Mg3GaAlN4 (space group Cc), Co substituting for Al, 1 in 4 / DFT (LDA) (remark: doubtful: it includes the strain energy of another functional's geometry) / substitution energy 4.62 eV
monoclinic Ca2RuAg3O6 (calcium ruthenium silver oxide) (space group C2/m, no. 12), mercury incorporated on the silver sublattice (3-fold site), 1-in-9 replacement / DFT-r2SCAN (remark: not the ground state) / theoretical widest gap near the Fermi level 0.260 eV / theoretical gap between filled and empty levels 0.000 eV
tetragonal LaIr2B2N (space group I4/mmm, no. 139) / DFT-HSE06 / density of states within about 0.4 eV of the Fermi level 0.113 states/eV per atom
monoclinic TaNb2Se6H3 (space group Cm, no. 8) / r2SCAN+D3(BJ) (remark: doubtful) / mean electron mass 0.60 electron masses
tetragonal Ga2SSe2 (space group I4_1md, no. 109), neutral native gallium interstitial, relative to the pure elements, supercell of 50 atoms / PET-MAD-S 1.6+D3(BJ) (machine-learned potential) / defect formation energy 0.48 eV
tetragonal CaPd2PAs (space group I4mm, no. 107) / DFT-r2SCAN / lattice constant a 4.215 Å / lattice constant c 10.00 Å
orthorhombic Se (space group P2_12_12_1, no. 19), neutral single vacancy (site 2 of 4), relative to the pure elements, supercell of 32 atoms / HSE06+D3(BJ) (remark: doubtful: it includes the strain energy of another functional's geometry) / defect formation energy 0.27 eV
monoclinic Si2S3O (space group C2, no. 5) / MACE-MPA-0 (machine-learned potential) / shear modulus (Hill average) 21.87 GPa / Young's modulus (Hill average) 53.47 GPa / energy of mixing from SiS2 and SiO2 in the I-42d structure 96.03 meV/atom / Poisson's ratio (Hill average) 0.223 / longitudinal speed of sound in a polycrystal 5.325 km/s / transverse speed of sound in a polycrystal 3.181 km/s
orthorhombic CaMgCu intermetallic (space group Pbcm, no. 57), (100) surface plane, d_slab = 11.4 Å / DFT-PBEsol / mean distance to the nearest neighbour 2.812 Å / distance between the film's outermost nuclei 9.553 Å / shortest distance between two atoms 2.705 Å
monoclinic Y2OsNiSi3Ge (space group Pm, no. 6) / PET-OMat-S (machine-learned potential) / energy of mixing from Y2OsNiGe4 and Y2OsNiSi4 in the Amm2 structure -27.96 meV/atom
hexagonal CaCuBi intermetallic (space group P-62m, no. 189) / PET-MAD-S 1.6 (machine-learned potential) (remark: without LO-TO splitting) / top optical phonon 255 cm⁻¹
rutile-type RuO2 / DFT-PBEsol / density of states within about 0.2 eV of the Fermi level 0.590 states/eV per atom
monoclinic Ti3Ni2Si4 (titanium nickel silicide) (space group C2/m, no. 12) / DFT-PBEsol / elastic Debye temperature 544.9 K
SbSeCl (space group P21/m), neutral Se vacancy, 24-atom cell, from the pure elements / DFT (LDA) / defect formation energy 1.24 eV
tetragonal Zr3GeO8 (space group I-42m, no. 121), strontium incorporated on the zirconium sublattice (8-fold site), 1-in-6 replacement / DFT-r2SCAN / substitution energy 7.46 eV
Hf2Ni2Ga intermetallic, film with its surfaces parallel to the (101) planes, approximately 12 Å thick, indexed in the ordered unit cell, with Fe on the outermost Ni sites / DFT-PBEsol / density of states within about 0.2 eV of the Fermi level 0.746 states/eV per atom / spin polarisation near the Fermi level -7.54 % / largest spin moment on one atom 2.108 μB
cubic Ba2UCoO6 (barium uranium cobalt oxide) (space group Fm-3m, no. 225) / GAM / energy of formation -2.31 eV per atom
Sr2Au3Al4Sb (space group P-4m2) / HISS / density of states within about 0.4 eV of the Fermi level 0.346 states/eV per atom
Zr4N5 (zirconium nitride), film with its surfaces parallel to the (100) planes, thickness of about 11 Å, with substitution of the outermost N by P / DFT-PBEsol / density of states within about 0.2 eV of the Fermi level 0.164 states/eV per atom
tetragonal Zr3In intermetallic (space group I4/mmm, no. 139), neutral vacant zirconium site (site 2 of 2), 36-atom supercell / r2SCAN+D3(BJ)-ATM / density of states within about 0.4 eV of the Fermi level 0.929 states/eV per atom
orthorhombic Pb3Se2S (space group Cmcm, no. 63) / DFT-r2SCAN / density 7.773 g/cm³ / mean distance to the nearest neighbour 3.051 Å / lattice constant a 12.68 Å / lattice constant b 7.313 Å / lattice constant c 7.482 Å / mean distance from S to its 6 nearest neighbours 3.034 Å
orthorhombic AuAg4In intermetallic (space group Cmmm, no. 65), (100) surface plane, d_slab = 4.1 Å / DFT-PBEsol (remark: doubtful) / density of states within about 0.2 eV of the Fermi level 0.409 states/eV per atom
monoclinic Pd5Au2Zn2 intermetallic (space group C2/m, no. 12) / vdW-DF3-opt1 (remark: doubtful: it includes the strain energy of another functional's geometry) / energy of formation -0.29 eV per atom
orthorhombic Ba2Rh3PdSb4 (barium rhodium palladium antimonide) (space group C222, no. 21), cadmium incorporated on the antimony sublattice (site 2 of 3), 1-in-12 replacement / SG4 (remark: doubtful: it includes the strain energy of another functional's geometry) / substitution energy 1.22 eV